DFT results

BaNiAl₉ (space group P6₃/mmc) | r2SCAN meta-GGA | volume-normalized absorption cross section of a small nanosphere in water (400–700 nm) 8.4 μm²/μm³ | volume-normalized absorption cross section of a small nanosphere in water (700–1350 nm) 2.9 μm²/μm³
Sc₆NiSi₂ (space group P-62m) | r2SCAN meta-GGA | volume-normalized absorption cross section of a small nanosphere in water (400–700 nm) 17 μm²/μm³ | volume-normalized absorption cross section of a small nanosphere in water (700–1350 nm) 6.9 μm²/μm³
Ca₆Ga₂NF (space group Fm-3m) | r2SCAN meta-GGA | volume-normalized absorption cross section of a small nanosphere in water (400–700 nm) 13 μm²/μm³ | volume-normalized absorption cross section of a small nanosphere in water (700–1350 nm) 16 μm²/μm³
TiNbNi (space group Ima2) | r2SCAN meta-GGA | volume-normalized absorption cross section of a small nanosphere in water (400–700 nm) 13 μm²/μm³ | volume-normalized absorption cross section of a small nanosphere in water (700–1350 nm) 3.4 μm²/μm³
HfCoRhCu (space group Pmmm) | r2SCAN meta-GGA | volume-normalized absorption cross section of a small nanosphere in water (400–700 nm) 8.6 μm²/μm³ | volume-normalized absorption cross section of a small nanosphere in water (700–1350 nm) 3.0 μm²/μm³
Y₄P₃Te (space group P6₃/mmc) | r2SCAN meta-GGA | volume-normalized absorption cross section of a small nanosphere in water (400–700 nm) 9.3 μm²/μm³ | volume-normalized absorption cross section of a small nanosphere in water (700–1350 nm) 11 μm²/μm³
La6CoIr2Pt (space group R3) | r2SCAN meta-GGA | volume-normalized absorption cross section of a small nanosphere in water (400–700 nm) 16 μm²/μm³ | volume-normalized absorption cross section of a small nanosphere in water (700–1350 nm) 5.7 μm²/μm³
Sr₂Pd₃Ge₄Si (space group P-4m2) | r2SCAN meta-GGA | volume-normalized absorption cross section of a small nanosphere in water (400–700 nm) 24 μm²/μm³ | volume-normalized absorption cross section of a small nanosphere in water (700–1350 nm) 5.3 μm²/μm³
Hf₈AgZn₃ (space group P4/mmm) | r2SCAN meta-GGA | volume-normalized absorption cross section of a small nanosphere in water (400–700 nm) 11 μm²/μm³ | volume-normalized absorption cross section of a small nanosphere in water (700–1350 nm) 5.2 μm²/μm³
TaPdPt (space group Ama2) | r2SCAN meta-GGA | volume-normalized absorption cross section of a small nanosphere in water (400–700 nm) 5.7 μm²/μm³ | volume-normalized absorption cross section of a small nanosphere in water (700–1350 nm) 4.0 μm²/μm³
Heusler Co2TiSn (space group Fm-3m) | r2SCAN meta-GGA | volume-normalized absorption cross section of a small nanosphere in water (400–700 nm) 8.0 μm²/μm³ | volume-normalized absorption cross section of a small nanosphere in water (700–1350 nm) 2.2 μm²/μm³
Sr₂CaPd₄Zn₃ (space group P-4m2) | r2SCAN meta-GGA | volume-normalized absorption cross section of a small nanosphere in water (400–700 nm) 29 μm²/μm³ | volume-normalized absorption cross section of a small nanosphere in water (700–1350 nm) 5.6 μm²/μm³
LaZn₂Ge₂ (space group I4/mmm) | r2SCAN meta-GGA | volume-normalized absorption cross section of a small nanosphere in water (400–700 nm) 14 μm²/μm³ | volume-normalized absorption cross section of a small nanosphere in water (700–1350 nm) 3.4 μm²/μm³
TaPd₄Pt (space group C2/m) | r2SCAN meta-GGA | volume-normalized absorption cross section of a small nanosphere in water (400–700 nm) 11 μm²/μm³ | volume-normalized absorption cross section of a small nanosphere in water (700–1350 nm) 4.4 μm²/μm³
BaMg₅In₂ (space group Immm) | r2SCAN meta-GGA | volume-normalized absorption cross section of a small nanosphere in water (400–700 nm) 13 μm²/μm³ | volume-normalized absorption cross section of a small nanosphere in water (700–1350 nm) 4.7 μm²/μm³
ScZrPt₂Zn₂ (space group P-3m1) | r2SCAN meta-GGA | volume-normalized absorption cross section of a small nanosphere in water (400–700 nm) 17 μm²/μm³ | volume-normalized absorption cross section of a small nanosphere in water (700–1350 nm) 6.2 μm²/μm³
CaLaRu₂Si₄ (space group Pm) | r2SCAN meta-GGA | volume-normalized absorption cross section of a small nanosphere in water (400–700 nm) 14 μm²/μm³ | volume-normalized absorption cross section of a small nanosphere in water (700–1350 nm) 7.6 μm²/μm³
Hf₄C₂AsP (space group P-6m2) | r2SCAN meta-GGA | volume-normalized absorption cross section of a small nanosphere in water (400–700 nm) 12 μm²/μm³ | volume-normalized absorption cross section of a small nanosphere in water (700–1350 nm) 8.3 μm²/μm³
AuZn₂Sn₄ (space group R-3m) | r2SCAN meta-GGA | volume-normalized absorption cross section of a small nanosphere in water (400–700 nm) 9.6 μm²/μm³ | volume-normalized absorption cross section of a small nanosphere in water (700–1350 nm) 1.9 μm²/μm³
VCoRhGa (space group F-43m) | r2SCAN meta-GGA | volume-normalized absorption cross section of a small nanosphere in water (400–700 nm) 6.8 μm²/μm³ | volume-normalized absorption cross section of a small nanosphere in water (700–1350 nm) 3.1 μm²/μm³
CaAu₁₂ (space group I4/mmm) | r2SCAN meta-GGA | volume-normalized absorption cross section of a small nanosphere in water (400–700 nm) 27 μm²/μm³ | volume-normalized absorption cross section of a small nanosphere in water (700–1350 nm) 3.5 μm²/μm³
BaCu₄Se₄ (space group I4/m) | r2SCAN meta-GGA | volume-normalized absorption cross section of a small nanosphere in water (400–700 nm) 6.9 μm²/μm³ | volume-normalized absorption cross section of a small nanosphere in water (700–1350 nm) 19 μm²/μm³
Sr2MgIr3Sb4 (space group P-4m2) | r2SCAN meta-GGA | volume-normalized absorption cross section of a small nanosphere in water (400–700 nm) 23 μm²/μm³ | volume-normalized absorption cross section of a small nanosphere in water (700–1350 nm) 9.0 μm²/μm³
BaV₂P₂ (space group I4/mmm) | r2SCAN meta-GGA | volume-normalized absorption cross section of a small nanosphere in water (400–700 nm) 16 μm²/μm³ | volume-normalized absorption cross section of a small nanosphere in water (700–1350 nm) 6.7 μm²/μm³
Nb₆W₅Al (space group Immm) | r2SCAN meta-GGA | volume-normalized absorption cross section of a small nanosphere in water (400–700 nm) 12 μm²/μm³ | volume-normalized absorption cross section of a small nanosphere in water (700–1350 nm) 3.4 μm²/μm³
Gd2PdSi3 (space group P6/mmm) | r2SCAN meta-GGA | volume-normalized absorption cross section of a small nanosphere in water (400–700 nm) 13 μm²/μm³ | volume-normalized absorption cross section of a small nanosphere in water (700–1350 nm) 5.7 μm²/μm³
Ca₂AgSb (space group P4/mmm) | r²SCAN+rVV10 | volume-normalized absorption cross section of a small nanosphere in water (400–700 nm) 22 μm²/μm³ | volume-normalized absorption cross section of a small nanosphere in water (700–1350 nm) 6.4 μm²/μm³
ScZnAl (space group Imma) | r2SCAN meta-GGA | volume-normalized absorption cross section of a small nanosphere in water (400–700 nm) 19 μm²/μm³ | volume-normalized absorption cross section of a small nanosphere in water (700–1350 nm) 6.6 μm²/μm³
BaVN3 (space group P21/m) | r2SCAN meta-GGA | volume-normalized absorption cross section of a small nanosphere in water (400–700 nm) 13 μm²/μm³ | volume-normalized absorption cross section of a small nanosphere in water (700–1350 nm) 3.3 μm²/μm³
Pt₅GaBi (space group P4/mmm) | r2SCAN meta-GGA | volume-normalized absorption cross section of a small nanosphere in water (400–700 nm) 12 μm²/μm³ | volume-normalized absorption cross section of a small nanosphere in water (700–1350 nm) 2.8 μm²/μm³
Y₂PtSi₂ (space group P4/mbm) | r2SCAN meta-GGA | volume-normalized absorption cross section of a small nanosphere in water (400–700 nm) 11 μm²/μm³ | volume-normalized absorption cross section of a small nanosphere in water (700–1350 nm) 3.6 μm²/μm³
Pd₈GaSn₂ (space group Immm) | r2SCAN meta-GGA | volume-normalized absorption cross section of a small nanosphere in water (400–700 nm) 20 μm²/μm³ | volume-normalized absorption cross section of a small nanosphere in water (700–1350 nm) 4.4 μm²/μm³